[HSEsol] trigonal PdAuCu3In (P3m1, No. 156): N(E) within ~0.2 eV of EF = 0.261 states/eV per atom
[optB86b-vdW] tetragonal Mn5Rh (P4/mmm, No. 123): N(E) within ~0.2 eV of EF = 1.588 states/eV per atom, spin polarisation in the vicinity of the Fermi level = -23.89 %, largest local spin magnetic moment μ_spin = 3.465 Bohr magnetons
[DFT (PBEsol)] orthorhombic Pb3SeTe2 (Cmmm, No. 65): N(E) within ~0.2 eV of EF = 0.569 states/eV per atom
[DFT (PBEsol)] orthorhombic Ta2Zn (Fmmm, No. 69), +2% [010] uniaxial strain: N(E) within ~0.2 eV of EF = 0.785 states/eV per atom, mean Fermi speed = 4.511 10⁵ m/s, strain energy per atom = 3.344 meV/atom, σ (uniaxial, tension positive) = 3.416 GPa
[rVV10] tetragonal TaNTe (P4/nmm, No. 129): N(E) within ~0.2 eV of EF = 0.562 states/eV per atom
[AM05] tetragonal Ba4Mg3Al (P4/mmm, No. 123): N(E) within ~0.2 eV of EF = 0.821 states/eV per atom
[DFT (PBEsol)] monoclinic HfTa4C3N (Cm, No. 8), under uniaxial strain of +1% in the [100] direction, other dimensions fixed: N(E) within ~0.2 eV of EF = 0.430 states/eV per atom, strain energy per atom = 1.763 meV/atom, σ (uniaxial, tension positive) = 4.726 GPa
[r2SCAN meta-GGA] tetragonal MgCoMn2B (P4/mmm, No. 123): N(E) within ~0.2 eV of EF = 0.324 states/eV per atom, spin polarisation in the vicinity of the Fermi level = 13.87 %, largest local spin magnetic moment μ_spin = 3.370 Bohr magnetons
[EV93] monoclinic PtFe5 (C2/m, No. 12), nonmagnetic calculation: N(E) within ~0.2 eV of EF = 1.556 states/eV per atom
[HSE06 hybrid DFT] RuCu3Al5 (I-4m2), +2.4% uniaxial strain along [100]: N(E) within ~0.2 eV of EF = 0.356 states/eV per atom
[r2SCAN meta-GGA] monoclinic In5Sn2 (C2/m, No. 12), +0.5% [100] uniaxial strain (remark: doubtful): N(E) within ~0.2 eV of EF = 0.438 states/eV per atom
[rSCAN] tetragonal Pb2SnZnSe4 (P4/mmm, No. 123), at the lattice parameters of Pb2SnZnS4: N(E) within ~0.2 eV of EF = 0.073 states/eV per atom